chromium tin iridium oxide (CrSnIrO<sub>6</sub>) in No. 102, temp. 600 K / r2SCAN+U / phonon thermal conductivity (κ<sub>ph</sub>): 14 W/m·K / κ<sub>L</sub> (isotopically pure): 14 W/m·K / polycrystalline lattice thermal conductivity (100 nm grain size): 8.2 W/m·K / phononic thermal diffusivity: 4.0 mm²/s / isochoric heat capacity per unit volume: 3.46 MJ/(m³ K) / heat-capacity-weighted anharmonic linewidth (% of frequency): 1.5
ZnGa<sub>2</sub>Se<sub>4</sub> (zinc gallium selenide) in No. 111 / r2SCAN + SOC / S (undoped, 900 K): -588 μV K⁻¹
MnCo<sub>3</sub>Ga<sub>4</sub> intermetallic in No. 123 / GGA-PBEsol / resistivity ρ<sub>a</sub> at room temperature: 12 micro-ohm cm / c-axis resistivity at room temperature: 9.6 micro-ohm cm
indium gallium nitride (InGaN<sub>2</sub>) in No. 122 / r²SCAN (remark: signs depend on the cell's orientation) / ionic Pockels coefficient r41: 1.58 pm/V / ionic Pockels coefficient r63: 1.38 pm/V
YGeF7 in P21 / r²SCAN / vibrational free energy F<sub>vib</sub> at T = 50 K: 57 meV/atom / vibrational free energy F<sub>vib</sub> at T = 100 K: 55 meV/atom / vibrational free energy F<sub>vib</sub> at T = 200 K: 45 meV/atom / vibrational free energy F<sub>vib</sub> at T = 298 K: 25 meV/atom / vibrational free energy F<sub>vib</sub> at T = 600 K: -71 meV/atom / vibrational free energy F<sub>vib</sub> at T = 1000 K: -255 meV/atom
indium tin molybdenum oxide (InSnMoO<sub>6</sub>) in No. 102, temp. 600 K / r2SCAN+U / lattice thermal conductivity κ<sub>L</sub> in the a direction: 7.4 W/m·K / lattice thermal conductivity along [010]: 7.4 W/m·K / κ<sub>L</sub> along c: 8.2 W/m·K
ZrSnO4 in Cmmm, electrons / r2SCAN + SOC / (PF/τ)_max (300 K): 2.6 ×10¹⁰ W/(m K² s) / (PF/τ)_max (600 K): 7.3 ×10¹⁰ W/(m K² s) / (PF/τ)_max (900 K): 13 ×10¹⁰ W/(m K² s)
CuInMo2O8 in C2/c, holes / r2SCAN + SOC (remark: The undoped crystal's own electrons and holes change the coefficient by 10 μV/K or more up to 10¹⁹ per cm³ at 600 K and up to 10²⁰ at 900 K, and the second set's often at heavier doping and lower temperature too. Those values, of which some even have their sign reversed, hang on the gap, and on giving electrons and holes the same relaxation time. r2SCAN usually makes a gap too narrow. HSE06 gives these bands a gap of 1.18 eV) / S at carrier concentration 1e+18 cm⁻³ and T = 900 K: -142 μV K⁻¹ / S at carrier concentration 1e+19 cm⁻³ and T = 900 K: -105 μV K⁻¹ / S at carrier concentration 1e+20 cm⁻³ and T = 900 K: 191 μV K⁻¹ / S at carrier concentration 1e+21 cm⁻³ and T = 900 K: 186 μV K⁻¹